Calculated properties

At the BEEF-vdW level, Ba2PdAu6Si (R-3m) shows a density of states N(E) averaged over approximately EF ± 0.2 eV of 0.412 states/eV per atom.

According to TM, the D022 NbAl3(100) surface (d_slab = 7.6 Å) has a work function φ of 4.38 eV.

At the rSCAN level, In2MnMoO6 (R3) shows a density of states N(E) averaged over approximately EF ± 0.4 eV of 0.286 states/eV per atom, a spin polarization around the Fermi energy of 99.70 % and a maximum spin magnetic moment on a single atom of 4.392 Bohr magnetons.

According to vdW-DF-cx, monoclinic Cu4In2SnSb (Pm, no. 6) (remark: doubtful: it includes the strain energy of another functional's geometry) has a formation energy per atom of 0.03 eV per atom.

According to DFT (PBEsol), rhombohedral Li4SrBi2 (R-3m, no. 166) has an elastic constant C13 of 8.69 GPa, an elastic constant C33 of 59.25 GPa, an elastic constant C44 of 17.68 GPa, a ν (Hill average) of 0.176, a speed of sound (longitudinal, polycrystalline) of 3.367 km/s and a polycrystalline transverse sound velocity of 2.111 km/s.

According to rMS-RPBEl, monoclinic CaV2O5 (P21/m, no. 11) has a maximum spin magnetic moment on a single atom of 0.989 Bohr magnetons.

At the HSE06 hybrid DFT level, the tetragonal Ba5Mg(110) surface (P4/mmm, no. 123) (d_slab = 9.2 Å) shows a work function φ of 2.38 eV.

At the HSE06 hybrid DFT level, the cubic Cs2NpBr6(111) surface (Fm-3m, no. 225) (d_slab = 6.3 Å) shows a total magnetic moment per atom of 0.33 μB/atom.